monoanion [RuF3(OH)2(H2O)]⁻ in water solution, S = 1 state in an octahedral environment | B3LYP-D4/C-PCM with no outer waters | maximum harmonic vibrational wavenumber: 3801 cm-1
[IrCl6]3- (solvent: water), octahedral, S = 0 | B3LYP-D4/C-PCM with no outer waters | maximum harmonic vibrational wavenumber: 285 cm-1
Ga(CH4N2S)(H2O)5³⁺ (aq), octahedral, singlet, ligand bound by 1 S; ligand, in any protonation state: thiourea | B3LYP-D4/C-PCM with no outer waters | maximum harmonic vibrational wavenumber: 3788 cm-1
aqueous [TaO(C2HO4)(C2O4)(H2O)2], pentagonal bipyramidal, singlet, ligand bound by 4 carboxyl O, protonated at carboxyl O; ligand, in any protonation state: oxalate | B3LYP-D4/C-PCM with no outer waters | maximum harmonic vibrational wavenumber: 3817 cm-1